Simulation summary

compound; theory; shortest bond from adsorbate C to surface Cu [Å]; shortest bond from adsorbate O to surface Cu [Å]; longest C-C bond length within the adsorbate [Å]; longest C-O bond length within the adsorbate [Å]
CH2C(O)CHC(O)CO/Cu(111); rev-vdW-DF2; 2.01; 2.00; 1.55; 1.30